KRh2P2 (I4/mmm, #139) by r2SCAN -> net magnetic moment 0.00 μB per atom
NbFeSi (Pnma, #62) by r²SCAN, from the optical spectrum -> plasma energy of the free electrons 2.49 eV
CaPbSb2I4 (P3m1) by r²SCAN+rVV10 -> net magnetic moment 0.00 μB per atom
Na2Ca5O5 (I4/mmm) by r2SCAN -> formation energy -2.59 eV per atom